gaseous RuO2⁺ (doublet, cation of: ruthenium dioxide) was studied in ωB97X-D3(BJ), where its distance from the ruthenium centre to a ligand oxygen atom equals 1.624 angstrom and its O–Ru–O valence angle equals 133 degrees.
An O atom (bonded to 3 Ga; 2.55 Å from the defect) at an O vacancy holding two H (charge 0; as two H on metals; the missing O was bonded to 1 In and 2 Ga; nearest metals Ga at 1.9 Å, In at 2.4 Å, In at 3.1 Å, Ga at 3.3 Å and Ga at 3.4 Å) in amorphous In-Ga oxide (In:Ga = 1:2) was studied in r²SCAN (remark: not checked against measurements; a learned potential made the glass; includes a lasting rearrangement of the glass; with the core hole its sign may differ), where its ΔEB(O 1s, initial state) with respect to the pristine-film O average equals 0.49 eV and its initial-state O 1s core-level shift (CLS) from the same atom's binding energy in the pristine structure equals -0.14 eV.
Within r2SCAN-D4//ωB97X-D3(BJ), the gas-phase dissociative electron attachment e⁻ + BHI → BH⁻ + I (remark: not checked against measurements) is found to have a thermochemical threshold Eth(0 K) of 2.85 eV.
The etch step H2O2(g) → H2O (near the surface, with no covalent bond to it) + O (on the site's own Si and its neighbour Si), with the surface's Si-Si parted (the first reaction of H2O2 near the Si-H end group's bond of (*Si)2(*SiH)SiH) on Si(100)-(2×1), with one H on each dimer atom (1.18 nm² cell) was studied in rev-vdW-DF2//r2SCAN+rVV10 (remark: r2SCAN+rVV10 missed its lab check on barriers; another bond may react more easily), where its intrinsic barrier from the adsorbed state equals 0.64 eV, its energy of the TS referenced to the separated reactants equals 0.37 eV, its reverse reaction barrier equals 5.48 eV and its overall energy barrier (largest energy rise from any state to any later state) equals 0.64 eV.
The etch step (*O)3Si(NH2) + HF(g) + H2O(g) → (*O)3SiF + H2O(g) + NH3(g) (HF replacing NH2, with H2O as the proton's relay) on SiO2(101) surface in the α-cristobalite phase with a silanol number of 4.9 OH/nm² (single silanols) (1.63 nm² slab model) was studied in RPBE//r2SCAN+rVV10 (remark: r2SCAN+rVV10 missed its lab check on barriers), where its ΔE‡ relative to the adsorbed reactants equals 0.84 eV, its ΔE‡ measured from the separated reactants equals -0.05 eV, its ΔE‡_rev (adsorbed products → TS) equals 1.48 eV and its overall energy barrier (largest increase from any state to a subsequent one, including desorption) equals 0.84 eV.
Within binary-encounter-Bethe (BEB) theory on Hartree-Fock orbitals with an ωB97M-V threshold, gaseous YMe2(OH) (name: hydroxodimethylyttrium) (remark: not checked against measurements; Hartree-Fock's electronic state may differ from DFT's) is found to have a total electron impact ionisation cross-section at 10 eV of 0.361 Å², a total electron impact ionisation cross-section at 12 eV of 1.08 Å², a total electron impact ionisation cross-section at 15 eV of 2.61 Å², a total electron impact ionisation cross-section at 20 eV of 5.59 Å², a total electron impact ionisation cross-section at 30 eV of 9.38 Å² and a total electron impact ionisation cross-section at 50 eV of 12.4 Å².
Within PBEsol on HSE06 geometries, the vacancy-vacancy pair (V_O–V_O) in polar orthorhombic hafnium(IV) oxide [Pca2_1] (charge -1, spin 1/2, on the O site with 4 Hf at a mean 2.18 Å and the O site with 4 Hf at a mean 2.18 Å, about C1 symmetry, nucleus: Hf with 7 O at 2.03 to 2.26 Å, 3.48 Å from the atom with the most spin) (remark: this charge is never the stable one; the electron may be partly the host's own) is found to have a net spin within the atom's Voronoi cell of 0.015 electrons.
Within RPBE//rev-vdW-DF2, the reaction CH3C(CH3)N* + O* → CH3C(CH2)N* + OH* on Ni(111) (remark: not checked against measurements) is found to have a ΔEr (each adsorbed species calculated separately) of 0.57 eV.
Within PBEsol on r2SCAN geometries, interstitial Mo in amorphous HfSiO4 (charge 0 e, most stable site in each amorphous cell, cell-averaged) (remark: not checked against measurements; a learned potential made the glass; charge or spin leaves the guest in some cells) is found to have a heat of solution relative to bulk Mo of 4.48 eV and a solution energy (atomic Mo reference) of -2.64 eV.
a CoAl(001)/BaTiO3(001)/CoAl(001) capacitor (P4mm film, Co-terminated electrodes) under short-circuit boundary conditions (17 cation layers, BaO-terminated, CsCl-type CoAl strained to match the film, abrupt interfaces, single domain) was studied in PBEsol on r2SCAN+rVV10 geometries (remark: not checked against measurements; sensitive to spin; carriers spilled into the film in r2SCAN+rVV10, so barriers and fields reflect a pinned band edge, not the interface), where its internal electric field along the film normal (positive along the polarization) equals -1.9 MV/cm.
Within rev-vdW-DF2, CH3C(CH2)(CH3)NH2(ads) → CH3C(CH)(CH3)NH2(ads) + H(ads) on the Cu(111) surface is found to have a breaking C-H bond distance at the TS of 1.83 angstrom, a rigid-slab imaginary frequency at the first-order saddle point, given as a positive number of 811 cm-1, a net Bader charge of the adsorbate at the transition state of -0.36 e and a zero-point energy correction to the forward activation energy of -0.16 eV.
dissociative electron ionisation of an isolated ZrClBr molecule giving neutral ZrBr, Cl⁺ and 2 outgoing electrons was studied in r2SCAN-D4//ωB97X-D3(BJ) (remark: not checked against measurements; a ground state's spin is unsure), where its thermochemical threshold Eth(0 K) equals 18.30 eV.
Within PBEsol ΔSCF on r2SCAN+rVV10 geometries, a Zr atom (bonded to 3 N and 5 C, and to N of the surface) of intact adsorbed ZrCp(NMe2)3 on a-Si3N4 surface at coverages of 4.3 nm⁻² for NH2 and 4.3 nm⁻² for NH (surface coverage 0.86 nm⁻²) (remark: its lab check passed, but had no case like this; one small patch, and a learned potential made the glass; the surface is metastable, as it has a lower form; partly dissociated, with a bond stretched by over 18%; its calibration, in a metal, may not carry over; a bond of the surface opens; less sure for a transition metal in a compound) is found to have a Zr 3d5/2 core-level binding energy (CLBE, from the surface's pre-adsorption vacuum level, aligned to one measured peak) of 185.20 eV.
gaseous SO2F⁻ (singlet, anion of: fluorodioxosulfur) was studied in ωB97X-D3(BJ), where its ω_harm (mode 1 of 6, numbered by increasing wavenumber) equals 358 cm-1, its ω_harm (mode 2 of 6, numbered by increasing wavenumber) equals 386 cm-1, its ω_harm (mode 3 of 6, numbered by increasing wavenumber) equals 527 cm-1, its ω_harm (mode 4 of 6, numbered by increasing wavenumber) equals 605 cm-1, its ω_harm (mode 5 of 6, numbered by increasing wavenumber) equals 1149 cm-1 and its ω_harm (mode 6 of 6, numbered by increasing wavenumber) equals 1250 cm-1.
the aqueous cleavage of the Si-Si bond of Si(SiH3)F2-SiH3 (a cluster model of silicon) by F⁻ (3 further explicit waters, etchant at 1 mol/L, associative path) was studied in PBE0-D3(BJ)/SMD//B3LYP-D4 (remark: this method missed its lab check), where its G_rel of the reactant complex (RC) at 25 °C, with the infinitely separated reactants set to zero equals 33.5 kJ mol⁻¹, its Gibbs free energy of the first intermediate (adduct) relative to the separated reactants at 25 °C equals -1.8 kJ mol⁻¹, its ΔG of the second intermediate vs. separated reactants (bond broken, new group bound to the center, 25 °C) equals 56.4 kJ mol⁻¹, its ΔG(25 °C) for separated reactants → TS3 (H transfer accompanying Si–O formation) equals 58.1 kJ mol⁻¹ and its Gibbs free energy of the product complex relative to the separated reactants at 25 °C equals -100.9 kJ mol⁻¹.
Within PBEsol, wurtzite AlN with Ca on 16.7% of the cation sites and Hf on 16.7% of the cation sites ((0001) film at -1% biaxial strain, one quasi-random Al32Ca8Hf8N48 cell) (remark: not checked against measurements) is found to have a cell parameter a of 3.270 angstrom and a c-axis length of 5.190 angstrom.
gaseous Co(CO)(NO)(NCMe) (name: (acetonitrile)(carbonyl)(nitrosyl)cobalt) was studied in ωB97X-D3(BJ), where its distance from the cobalt centre to a ligand carbon atom equals 1.797 angstrom, its shortest center-to-ligand Co-N distance equals 1.712 angstrom, its longest Co–N distance from the central atom to a ligand equals 1.993 angstrom, its smallest C–Co–N bond angle equals 111 degrees, its ∠(C–Co–N)_max equals 120 degrees and its N–Co–N valence angle equals 128 degrees.
Within ωB97M-V//ωB97X-D3(BJ), Mo(CO)2(PF3)⁺ formation via neutral loss of CO from Mo(CO)3(PF3)⁺ in the gas phase (remark: not checked against measurements; far from the other functionals) is found to have a fragmentation energy at 0 K of 1.43 eV.
Within PBE0-D3(BJ)/SMD//B3LYP-D4 with 12 explicit outer waters, the aqueous half-reaction [Fe(C2H7NO)(H2O)5]³⁺ + e⁻ ⇌ [Fe(C2H7NO)(H2O)4]²⁺ + H2O (ligand, in any protonation state: ethanolamine) (remark: the method's mean absolute error on like measurements is 0.19 V) is found to have a standard electrode potential relative to the standard hydrogen electrode (SHE) of 0.94 V.
dinickel silicide(101) surface [Pnma] (outer planes as cut: Ni/Si/Ni/Ni at depths of 0.0/0.3/0.5/0.6 Å, axes: 5.0 × 3.7 × 7.0 Å) was studied in r2SCAN+rVV10//rev-vdW-DF2 (remark: not checked against measurements), where its specific surface energy equals 2.40 J m-2.
Within PBE0-D3(BJ), the gas-phase reaction Sc(NEtMe)3 + NH3 → Sc(NH2)(NEtMe)2 + HNEtMe (remark: not checked against measurements) is found to have a reaction enthalpy change, ΔH_rxn (298 K) of 2.2 kJ mol⁻¹ and a ΔS_rxn at 298 K and 1 bar of 43 J/(mol K).
the gas-phase dissociation InCl(OiPr) → InCl + OiPr was studied in r2SCAN-D4//ωB97X-D3(BJ) (remark: not checked against measurements), where its energy required to break the bond at T = 0 K equals 1.22 eV.
Within B2GP-PLYP-D3(BJ)//ωB97X-D3(BJ), the gas-phase ion-pair formation e⁻ + SiF3(OSiMe3) → SiF3⁻ + OSiMe3⁺ (rearranged) + e⁻ (remark: not checked against measurements) is found to have a thermochemical threshold Eth(0 K) of 9.90 eV.
Within r2SCAN+rVV10, Al_5/TiN(111)-Ti (clean surface, Ti-terminated) (unreacted adsorbed state) (remark: this method missed its lab check; a larger cell may hold a lower, longer shape; the slab's magnetism may be an artefact) is found to have an energy of the heaped or upright form less the flat-lying form of 1.39 eV.
Within optB88-vdW//rev-vdW-DF2, the SiH2(a) → SiH(a) + H(a) step on the C49-TiSi2(021) slab terminated by Si (bulk cell with a < c < b) (remark: not checked against measurements) is found to have a ΔEr (each adsorbed species calculated separately) of -0.42 eV.
Within r2SCAN ΔSCF, P on C's site next to interstitial C in 4H-SiC [P63mc] (4H polytype, charge +1, on the C site with 4 Si at 1.89 Å, atom: C with 1 C at 1.48 Å, 2 Si at 1.80 to 1.89 Å and 1 P at 1.87 Å, part of the defect) (remark: such values missed their lab check) is found to have a C 1s core-level binding energy shift relative to the average over C sites in the perfect crystal of 0.60 eV, an initial-state term of ΔEB(C 1s) (reference: mean over C sites in the perfect lattice) of 0.92 eV and a final-state contribution to the C 1s core-level shift relative to the average over C sites in the perfect crystal of -0.32 eV.
Within rev-vdW-DF2, Zn(C2H5)F(ads) → Zn(C2H5)(ads) + F(ads) on the Rh(111) surface (remark: this method puts whole depositions too far uphill) is found to have a ΔEr (each adsorbed species calculated separately) of 0.15 eV.
A Zr atom (bonded to 3 N and 5 C) of intact adsorbed ZrCp(NMe2)3 on bare Ru(0001) (coverage 0.99 per nm²) was studied in RPBE ΔSCF on r2SCAN+rVV10 geometries (remark: not checked against measurements; less sure for a transition metal in a compound), where its core-level Zr 3d5/2 binding-energy shift (relative to Zr bonded to 3 N and 5 C in gaseous ZrCp(NMe2)3, after adding the adsorbate-free surface's work function) equals -0.05 eV.
a system of two uncharged Xe atoms in free space (lowest electronic state found, unrestricted calculation) was studied in scalar-relativistic r2SCAN, where its excess of α over β electrons at an interatomic distance of 0.35 Å equals 2, its excess of α over β electrons at an interatomic distance of 0.4 Å equals 2, its excess of α over β electrons at an interatomic distance of 0.45 Å equals 2, its excess of α over β electrons at an interatomic distance of 0.5 Å equals 2, its excess of α over β electrons at an interatomic distance of 0.7 Å equals 0.00 and its excess of α over β electrons at an interatomic distance of 0.8 Å equals 6.
Within r2SCAN+rVV10, tetragonal (P42/nmc) ZrO2 with Ni on 9.38% of the cation sites and compensating vacancies on 4.69% of the O sites (stress-free, one quasi-random Zr29Ni3O61 cell) (remark: this method missed its lab check) is found to have a tr(ε^S)/3 (static, relative) of 33.4, a smallest principal component of the clamped static dielectric tensor of 25.5, a middle eigenvalue of the static dielectric tensor at fixed strain of 33.2 and a highest principal static k value at fixed strain of 41.4.
Ge_W in W(100) (site depth 3.1 Å) was studied in BEEF-vdW on rescaled rev-vdW-DF2 geometries (remark: the same calculation in rev-vdW-DF2 missed its lab check on pure metals), where its E_sub (Ge replacing W, solid Ge and W as references) equals 1.12 eV and its energy change on moving the impurity to this site from an equivalent site 4.6 Å below the surface equals -0.47 eV.
Within r2SCAN+rVV10, bis(cyclopentadienyl)dihydridomolybdenum adsorbed on a full inhibitor layer of aniline (bound by aniline + OH* → C6H6N* + H2O; 4.5 per nm²) on amorphous Al2O3 with 7.2 OH per nm² (1.11 nm² cell) (remark: one patch of a glass that a learned potential made; the slab has a lower form) is found to have a shortest H···H distance between the molecule and an inhibitor of 2.06 angstrom, a height of the precursor's Mo relative to the undisturbed layer's topmost non-H atom of 3.3 angstrom and a net Bader charge of the adsorbed molecule of 0.00 e.